At the SCAN+rVV10 level, monoclinic MnMoO4 in C2/c (remark: not the ground state) shows a max. atomic spin moment ms of 4.443 μB.
According to DFT-LDA, trigonal Na2LiFeH6 in P-3m1 (up-up-down magnetic order) has a max. atomic spin moment ms of 0.994 μB.
According to mTASK, trigonal Mn2NiO8 in P-3 (↑↑ spin arrangement) has a max. atomic spin moment ms of 1.531 μB.
According to HSE06 hybrid DFT, PbReF6 in R-3 has a max. atomic spin moment ms of 2.696 μB.
According to r2SCAN meta-GGA, orthorhombic CrMnO3 in Pna21 has a max. atomic spin moment ms of 3.920 μB.
At the HSE06 hybrid DFT level, tetragonal Na3MnO4 in I-42m shows a max. atomic spin moment ms of 1.814 μB.
At the sX-LDA level, tetragonal PdFeCl4 in I-4 (up-up-down-down magnetic structure) shows a max. atomic spin moment ms of 4.350 μB.
At the N12-SX level, CrMo2O8 in P-3m1 shows a max. atomic spin moment ms of 1.965 μB.